Computed values

WMoO6 (space group Amm2) was studied in rVV10, where its a-axis lattice constant equals 3.776 Å, its length of lattice vector b equals 3.795 Å, its crystallographic density Dx equals 6.071 g/cm^3 and its mean nearest-neighbour distance equals 1.818 Å. Ta2InSnS4 (space group P-6m2) was studied in DFT (PBEsol), where its volume per atom equals 20.4 Å³ per atom. Within PBE+D3(BJ), WMoTe4 (space group P21/m) (+3% strain applied along the [100] axis) is found to have a density of states within about 0.4 eV of the Fermi energy of 0.369 states/eV per atom, a total energy per atom referenced to zero strain of 8.954 meV/atom and an applied uniaxial stress (σ > 0 for tension) of 3.843 GPa. As measured, unstrained NaNCO (F5_1 type, R3m) has a refractive index of 1.627 (at 589 nm, along c). NaNCO (space group R3m) (+2.4% strain applied along the [0001] axis) was studied in r2SCAN meta-GGA, where its minimum optical phonon frequency ω_min at the Γ point (imaginary modes negative) equals 117.2 cm⁻¹, its ⟨ε∞⟩ equals 2.133, its long-wavelength index of refraction (isotropic average) equals 1.460 and its birefringence Δn (ne − no) equals 0.239.